Formula & Space group & Case & Method & Bulk modulus B_0 [GPa] \\
\hline
B2 LuAu & Pm-3m & on the lattice of YAu & AM05 & 90 \\